Calculated properties

With PBEsol, we obtain for Ca3Al8B12 (P4/mmm) a net magnetization of 0.00 μB/atom.